When the reaction Ni(iPr-amd)2* → Ni(iPr-amd)* + iPr-amd* on Al/Ni-terminated NiAl(110) precovered with 2.4 CH3 per nm² (1.64 nm² cell, iPr-amd: N,N'-diisopropylacetamidinate) is calculated with RPBE//rev-vdW-DF2 (remark: any barrier to entering the layer is left out; only an estimate, as no saddle converged), the energy of the transition state relative to the gas-phase reactant is 1.90 eV.

We ran optB88-vdW//rev-vdW-DF2 on the reaction Rh(MeCp)(chd)* → Rh(cyclo[CH2CHCHCHCHCH])(MeCp)* + H* on Rh(211) precovered with 11.2 H per nm² (1.78 nm² cell, chd: 1,3-cyclohexadiene) (remark: the same calculation in rev-vdW-DF2 missed its lab check on clean surfaces' barriers; the barrier may be too low, as DFT didn't follow the whole path; DFT didn't follow the whole path) and found that its energy of the transition state relative to the gas-phase reactant is -1.94 eV.

When the reaction (CH3)2NNH2* → CH3N(CH2)NH2* + H* on Mo(110) precovered with 2.7 CH2CHCH2 per nm² (1.12 nm² cell) is calculated with r²SCAN+rVV10//rev-vdW-DF2 (remark: the same calculation in rev-vdW-DF2 missed its lab check on clean surfaces' barriers; any barrier to entering the layer is left out), the energy of the transition state relative to the gas-phase reactant is -0.71 eV.

We ran r²SCAN+rVV10//rev-vdW-DF2 on the reaction CH₃CH₂OH* → CH₂CH₂OH* + H* on Ru(0001) precovered with 0.6 p-cymene per nm² (1.59 nm² cell, cymene: p-cymene) (remark: the same calculation in rev-vdW-DF2 missed its lab check on clean surfaces' barriers; any barrier to entering the layer is left out) and found that its energy of the transition state relative to the gas-phase reactant is -0.24 eV.

We ran rev-vdW-DF2 on the reaction IrCp(CO)2* → IrCp(CO)* + CO* on Ir(211) precovered with 7.7 O per nm² (slab cell with a surface area of 1.82 nm²) (remark: this method missed its lab check on clean surfaces' barriers) and found that its energy of the transition state relative to the gas-phase reactant is -2.09 eV and its energy of the transition state less that on the clean surface, both relative to the gas is 2.73 eV.

When the reaction MoF6* → MoF5* + F* on Si-terminated Mo3Si(110) precovered with 14.8 H per nm² (1.35 nm² cell) is calculated with rev-vdW-DF2 (remark: this method missed its lab check on clean surfaces' barriers; any barrier to entering the layer is left out), the energy of the transition state relative to the gas-phase reactant is -1.50 eV.